Calculated properties

Task: estimate the HSE06 result for a Si_2O≡Si• defect near the interface of the Al-doped HfO2/SiO2/Si(001) stack (0.4 Å into the Si from interface 4, the lower (001) face of Si against SiO2, total charge 0, reaction: Si• + H2 → Si-H + H) (remark: one path at one site in one model; the released atom ends up bonded, not free; an end point may not be fully relaxed; the path dips below its start; the reactants have a lower arrangement; this method missed its lab check).
Answer: IS energy referenced to the separated reactants, neutral dangling bond and gas-phase H2 0.25 eV

Q: What does HSE06 give for a Ga DB backed by three As atoms near the In0.5Ga0.5As(110)/Al2O3 interface (1.2 Å into the In0.5Ga0.5As from interface 1, the upper (110) face of In0.5Ga0.5As against Al2O3, total charge 0, reaction: Ga• + H2 → Ga-H + H) (remark: one path at one site in one model; the released atom ends up bonded, not free; not checked against measurements)?
A: The IS energy referenced to the separated reactants, neutral dangling bond and gas-phase H2 is 0.26 eV and the ETS − E(DB⁰) − E(H2, gas) is 0.94 eV.

Q: What does r²SCAN give for a dangling bond of O3≡Ge• type near the Ge(110)/GeO2 interface (2.0 Å into the amorphous GeO2 from interface 2, total charge 0, reaction: Ge• + H2 → Ge-H + H) (remark: one path at one site in one model; an end point may not be fully relaxed; not checked against measurements)?
A: The IS energy referenced to the separated reactants, neutral dangling bond and gas-phase H2 is -0.04 eV, the ETS − E(DB⁰) − E(H2, gas) is 1.19 eV and the reaction energy referenced to isolated reactants, with the products fully separated is 1.26 eV.